Simulation summary

Ta2Ni3Ru3(112) surface (space group Pmmm, orthorhombic) by RPBE -> DFT-RPBE adsorption energy E_ads of H -0.76 eV
alpha-ditantalum carbide(0001) surface, slab: large by RPBE -> DFT-RPBE adsorption energy E_ads of H -1.113 eV
Th3P2Te(0001) surface (space group P63/mmc, hexagonal) by RPBE -> DFT-RPBE adsorption energy E_ads of H -1.00 eV, DFT-RPBE adsorption energy E_ads of S -3.72 eV, RPBE adsorption energy difference E_ads(H) − E_ads(S) 2.73 eV
Ti2GaC MAX phase(0001) surface by RPBE -> DFT-RPBE adsorption energy E_ads of H -1.29 eV
TiTaC2(10-14) surface (space group R-3m, rhombohedral) by RPBE -> DFT-RPBE adsorption energy E_ads of H 0.17 eV, DFT-RPBE adsorption energy E_ads of N 0.47 eV, RPBE adsorption energy difference E_ads(H) − E_ads(N) -0.30 eV
Ta4SiC2(130) surface (space group Cmcm, orthorhombic) by RPBE -> DFT-RPBE adsorption energy E_ads of H -0.82 eV
TmFe2Al(0001) surface (space group P63/mmc, hexagonal) by RPBE -> DFT-RPBE adsorption energy E_ads of H -0.66 eV, RPBE adsorption energy of OH -1.59 eV, ΔE_H* − ΔE_OH* from RPBE 0.93 eV
Ba3IrO5 (space group P4/mmm), (001) surface, slab: large by RPBE -> DFT-RPBE adsorption energy E_ads of H -0.63 eV, DFT-RPBE adsorption energy E_ads of S -0.54 eV, RPBE adsorption energy difference E_ads(H) − E_ads(S) -0.08 eV